Calculated properties

Calculations on Hg2Te2Se3S (space group Cm) with r²SCAN+D3(BJ) yield a lattice constant a of 14.28 Å, a lattice constant b of 3.945 Å, a lattice constant c of 7.795 Å, a density of 7.150 g/cm³, a mean distance to the nearest neighbour of 2.553 Å and a β of the conventional cell of 101.8 °.